Simulation summary

[rSCAN] ZnTe (Cmcm) (remark: doubtful: it includes the strain energy of another functional's geometry): ΔH_f = -0.19 eV/atom; vs measured: ZnTe (zincblende, F-43m): formation enthalpy = -0.6177 eV/atom (298 K)
[SevenNet-l3i5 (machine-learned potential)] ZnCdCa2O4 (P4/mmm): ΔH_f = -2.01 eV/atom
[PBE+D3(BJ)] CuAg5Ge2 (Pm): ΔH_f = 0.09 eV/atom
[AM05] La5AlO9 (P3m1): ΔH_f = -3.19 eV/atom
[r2SCAN] Cd2Os2O7 (Fd-3m) (remark: doubtful: it includes the strain energy of another functional's geometry): ΔH_f = -1.17 eV/atom
[LDA] rhombohedral RbGeI3 (remark: doubtful): ΔH_f = -1.12 eV/atom
[PET-MAD-S 1.6 (machine-learned potential)] SnZnCs6S6 (Cm): ΔH_f = -1.27 eV/atom
[PBE] MoCr2O9 (Cmmm): ΔH_f = -1.46 eV/atom
[LAK] Li4SiCO6 (C2) (remark: doubtful: it includes the strain energy of another functional's geometry): ΔH_f = -2.20 eV/atom
[PBEsol] Pt6TiSi2 (P-6): ΔH_f = -0.66 eV/atom
[PBEsol] AgCoSi2 (Pmn2_1): ΔH_f = -0.05 eV/atom
[PBEsol] InBSbAs (P3m1): ΔH_f = 0.15 eV/atom
[PBEsol] NiPtCo3Fe5 (Amm2): ΔH_f = -0.01 eV/atom
[AM05] ordered Cd0.5Hg0.5S (Ima2): ΔH_f = -0.53 eV/atom
[PBE+D3(BJ)] cinnabar (HgS): ΔH_f = -0.24 eV/atom; vs measured: formation enthalpy = -58.16 kJ/mol, or -0.3014 eV/atom (298 K, red form)
[PBEsol] TaZr2HfO8 (C222): ΔH_f = -3.29 eV/atom
[PBE] SnMgO3 (C2/m) (remark: doubtful: it includes the strain energy of another functional's geometry): ΔH_f = -1.86 eV/atom
[PBEsol] NbTiPb2O6 (P4/mmm): ΔH_f = -2.25 eV/atom
[PBE] AlIn3P2As2 (Cm): ΔH_f = -0.30 eV/atom
[PET-MAD-S 1.6+D3(BJ) (machine-learned potential)] BiSbTe3 (R3m): ΔH_f = -0.22 eV/atom
[SevenNet-l3i5 (machine-learned potential)] LiCu2Zn (P4/mmm): ΔH_f = -0.12 eV/atom
[r²SCAN+rVV10] ZnMnO2 (P1) (remark: doubtful: it includes the strain energy of another functional's geometry): ΔH_f = -1.79 eV/atom
[PBE] CrWO6 (P4/n): ΔH_f = -1.78 eV/atom
[PBEsol] CsLaP2O7 (P4/mmm) (remark: doubtful: it includes the strain energy of another functional's geometry): ΔH_f = -2.22 eV/atom
[PBEsol] SnO2 (P6_222): ΔH_f = -1.31 eV/atom; vs measured: SnO2 (tetragonal, P42/mnm): formation enthalpy = -581 kJ/mol, or -2.01 eV/atom (293 K)
[MACE-MPA-0 (machine-learned potential)] ZrTi3O8 (P2/m): ΔH_f = -3.23 eV/atom
[r2SCAN] Ni4TiPbO8 (F-43m) (remark: not the ground state): ΔH_f = -1.59 eV/atom
[SevenNet-0 (machine-learned potential)] Pd3Pt2Ge2Si3 (P3m1) (remark: doubtful: it relaxed to a cell whose proportions differ from the given one's by over 8%): ΔH_f = -0.33 eV/atom
[PBE+D3(BJ)] ZnO (P6_3/mmc): ΔH_f = -1.16 eV/atom; vs measured: ZnO (P63mc): formation enthalpy = -348.28 kJ/mol (298.15 K)
[PET-MAD-S 1.6 (machine-learned potential)] V2H (C222): ΔH_f = -0.18 eV/atom
[MACE-MPA-0+D3(BJ) (machine-learned potential)] In4TeSe2S (P3m1): ΔH_f = -0.45 eV/atom
[LAK] Ti4Co7Ge6 (Im-3m) (remark: doubtful: it includes the strain energy of another functional's geometry): ΔH_f = -0.24 eV/atom